Calculated properties

Formula & Symmetry & Case & Theory & Work function Φ [eV] & experiment \\
\hline
trigonal Ir3Si2(10-12) slab & P-3m1, #164 & - & r²SCAN & 5.16 & - \\
monoclinic Ti5NbC3(001) slab & C2/m, #12 & - & r²SCAN & 4.38 & - \\
monoclinic Pt5Si2(11-2) slab & C2/c, #15 & - & r²SCAN & 5.33 & - \\
cubic Pt3Cd(111) slab & Pm-3m, #221 & - & r²SCAN & 5.01 & - \\
NbCoRu & P63/mmc & (11-20) surface & r²SCAN & 4.72 & - \\
monoclinic Bi3Te2Se2(20-1) slab & C2/m, #12 & - & r²SCAN+rVV10 & 4.05 & - \\
cubic BaPdSi(401) slab & P2_13, #198 & - & r²SCAN & 2.96 & - \\
In5Bi2Te & I4/mcm & (310) surface & r²SCAN+rVV10 & 4.35 & - \\
Heusler Pd2HfGa(111) slab & - & - & r²SCAN & 4.82 & - \\
MgCuAg2 & I4/mmm & (100) surface & r²SCAN & 3.98 & - \\
trigonal Zr3Te2S4(0001) slab & P-3m1, #164 & - & r²SCAN & 5.22 & - \\
hexagonal VAl5(21-30) slab & P6_322, #182 & - & r²SCAN & 4.15 & - \\
keithconnite (Pd20Te7) & - & (0001) slab & r²SCAN & 4.66 & - \\
orthorhombic La2Ni(010) slab & Pnma, #62 & NSP calculation & r²SCAN & 2.71 & - \\
trigonal Mn2Ga2Si(10-10) slab & P-3m1, #164 & - & r²SCAN & 4.43 & - \\
Zr2Ni6Cu & C2/m & (100) surface, no spin & r²SCAN & 4.05 & - \\
rhombohedral K2Si(11-23) slab & R-3m, #166 & - & r²SCAN+rVV10 & 2.24 & - \\
tetragonal Ta4MoC4(310) slab & I4/m, #87 & - & r²SCAN & 3.69 & - \\
beta-zirconium(100) slab & Im-3m, #229 & - & r²SCAN & 3.16 & Zr (β (bcc), Im-3m): work function 4 eV (polycrystal) \\
hexagonal NiPdP(20-21) slab & P-62m, #189 & NSP calculation & r²SCAN & 4.85 & - \\
triclinic CoNi7Si8(20-1) slab & P-1, #2 & NSP calculation & r²SCAN & 5.01 & - \\
orthorhombic Y4GeTe3(201) slab & Cmmm, #65 & - & r²SCAN+rVV10 & 3.15 & - \\
cubic Sc2RuAg(111) slab & Fm-3m, #225 & - & r²SCAN+rVV10 & 3.51 & - \\
pyrite-type rhodium ditelluride(201) slab & - & - & r²SCAN+rVV10 & 4.79 & - \\